DFT results

Cu₂AuIn₄ in No. 12 was studied in SevenNet-l3i5 (machine-learned potential), where its arithmetic mean of the Voigt and Reuss shear moduli equals 12.76 GPa, its polycrystalline Young's modulus (Hill) equals 35.77 GPa, its Poisson's ratio (Voigt–Reuss–Hill average) equals 0.402, its aggregate compressional wave velocity V_P equals 3.006 km s⁻¹, its isotropic aggregate V_S equals 1.216 km s⁻¹ and its Debye temperature from elastic wave velocities equals 147.3 K.
Within MACE-MPA-0 (machine-learned potential), Sr₂Al₃GaSe₈ in No. 6 is found to have an arithmetic mean of the Voigt and Reuss shear moduli of 19.60 GPa, a polycrystalline Young's modulus (Hill) of 49.01 GPa, a Poisson's ratio (Voigt–Reuss–Hill average) of 0.250, an aggregate compressional wave velocity V_P of 3.784 km s⁻¹, an isotropic aggregate V_S of 2.183 km s⁻¹ and a Debye temperature from elastic wave velocities of 238.7 K.
Hf2NbMn3 in R-3m was studied in MACE-MPA-0 (machine-learned potential), where its arithmetic mean of the Voigt and Reuss shear moduli equals 59.38 GPa, its polycrystalline Young's modulus (Hill) equals 159.7 GPa, its C11 equals 253.2 GPa, its C12 equals 105.9 GPa, its C13 equals 132.2 GPa and its C33 equals 310.4 GPa.
Within DFT (PBEsol), AgPO3 in R-3 is found to have an arithmetic mean of the Voigt and Reuss shear moduli of 52.15 GPa, a polycrystalline Young's modulus (Hill) of 139.7 GPa, a C11 of 347.9 GPa, a C12 of 129.1 GPa and a C13 of 62.51 GPa.
Within PET-OMAD-S (machine-learned potential), SnGe₃C₆ in No. 119 is found to have an arithmetic mean of the Voigt and Reuss shear moduli of 110.8 GPa, a polycrystalline Young's modulus (Hill) of 274.7 GPa, a C11 of 343.4 GPa, a C12 of 27.94 GPa, a C13 of 130.3 GPa and a C33 of 340.0 GPa.
Within PET-OMat-S (machine-learned potential), AgTaNbSb₃ in No. 24 is found to have an arithmetic mean of the Voigt and Reuss shear moduli of 53.70 GPa, a polycrystalline Young's modulus (Hill) of 138.8 GPa, a Poisson's ratio (Voigt–Reuss–Hill average) of 0.293, an aggregate compressional wave velocity V_P of 4.345 km s⁻¹, an isotropic aggregate V_S of 2.352 km s⁻¹ and a Debye temperature from elastic wave velocities of 281.9 K.
Within rVV10, C₇H₃F₂P in No. 11 is found to have an arithmetic mean of the Voigt and Reuss shear moduli of 3.38 GPa, a polycrystalline Young's modulus (Hill) of 9.15 GPa and a Poisson's ratio (Voigt–Reuss–Hill average) of 0.353.
Within DFT (PBEsol), Na₂BeGeAs₂ in No. 156 is found to have an arithmetic mean of the Voigt and Reuss shear moduli of 21.78 GPa, a polycrystalline Young's modulus (Hill) of 55.51 GPa, a C11 of 120.6 GPa, a C12 of 29.96 GPa and a C13 of 12.24 GPa.
Within PET-OMAD-S (machine-learned potential), Cu₂SnSeS₂ in No. 9 is found to have an arithmetic mean of the Voigt and Reuss shear moduli of 22.56 GPa, a polycrystalline Young's modulus (Hill) of 61.13 GPa, a Poisson's ratio (Voigt–Reuss–Hill average) of 0.355, an aggregate compressional wave velocity V_P of 4.373 km s⁻¹, an isotropic aggregate V_S of 2.075 km s⁻¹ and a Debye temperature from elastic wave velocities of 253.8 K.
Within PET-OMat-S (machine-learned potential), Fe₃TlGe₂ in No. 191 (remark: not the ground state) is found to have an arithmetic mean of the Voigt and Reuss shear moduli of 71.11 GPa, a polycrystalline Young's modulus (Hill) of 175.5 GPa, a C11 of 221.7 GPa, a C12 of 78.74 GPa, a C13 of 40.01 GPa and a C33 of 229.5 GPa.
Within PET-MAD-S 1.6+D3(BJ) (machine-learned potential), C7H6N4Te3 in P-1 is found to have an arithmetic mean of the Voigt and Reuss shear moduli of 3.74 GPa, a polycrystalline Young's modulus (Hill) of 9.73 GPa and a Poisson's ratio (Voigt–Reuss–Hill average) of 0.299.
Sn6SSeTe4 in Cm was studied in DFT (r2SCAN) (remark: doubtful: it relaxed to a cell whose proportions differ from the given one's by over 8%), where its arithmetic mean of the Voigt and Reuss shear moduli equals 4.02 GPa, its polycrystalline Young's modulus (Hill) equals 10.18 GPa, its Poisson's ratio (Voigt–Reuss–Hill average) equals 0.267, its aggregate compressional wave velocity V_P equals 1.609 km s⁻¹ and its isotropic aggregate V_S equals 0.907 km s⁻¹.
Within MACE-MPA-0 (machine-learned potential), Ti3Pd4Si4 in Immm is found to have an arithmetic mean of the Voigt and Reuss shear moduli of 63.43 GPa, a polycrystalline Young's modulus (Hill) of 166.9 GPa, a Poisson's ratio (Voigt–Reuss–Hill average) of 0.315, an aggregate compressional wave velocity V_P of 5.871 km s⁻¹, an isotropic aggregate V_S of 3.050 km s⁻¹ and a Debye temperature from elastic wave velocities of 411.2 K.
Within PET-OMat-S (machine-learned potential), Co₂BiCu₂In in No. 156 is found to have an arithmetic mean of the Voigt and Reuss shear moduli of 17.60 GPa, a polycrystalline Young's modulus (Hill) of 49.18 GPa, a C11 of 148.1 GPa, a C12 of 72.36 GPa, a C13 of 73.10 GPa and a C33 of 70.65 GPa.
Ag₂ZnI₄ in No. 39 was studied in GFN1-xTB (tight binding), where its arithmetic mean of the Voigt and Reuss shear moduli equals 6.97 GPa, its polycrystalline Young's modulus (Hill) equals 17.90 GPa, its Poisson's ratio (Voigt–Reuss–Hill average) equals 0.284, its aggregate compressional wave velocity V_P equals 2.102 km s⁻¹ and its isotropic aggregate V_S equals 1.155 km s⁻¹.
Within PET-MAD-S 1.6 (machine-learned potential), Hf2RhZn3 in P4mm is found to have an arithmetic mean of the Voigt and Reuss shear moduli of 44.71 GPa, a polycrystalline Young's modulus (Hill) of 118.6 GPa, a C11 of 148.0 GPa, a C12 of 95.85 GPa, a C13 of 94.35 GPa and a C33 of 158.7 GPa.